Calculations on rock-salt lanthanum monophosphide in #225 with derived from VASP (BEEF-vdW) and from the RPA on formation and cohesion (on PBEsol's orbitals) yield a RPA formation energy minus that of the density functional of -0.07 eV per atom. Calculations on rock-salt cerium mononitride with derived from our DFT code (LDA) and from the RPA on formation and cohesion (on PBEsol's orbitals) yield a RPA formation energy minus that of the density functional of 0.05 eV per atom. With derived from our DFT code (r2SCAN) and from the RPA on formation and cohesion (on PBEsol's orbitals), we obtain for wurtzite AlN in P63mc a RPA formation energy minus that of the density functional of 0.08 eV per atom. With derived from our DFT code (r2SCAN) and from the RPA on formation and cohesion (on PBEsol's orbitals), we obtain for LaPt intermetallic in #63 a RPA formation energy minus that of the density functional of 0.16 eV per atom.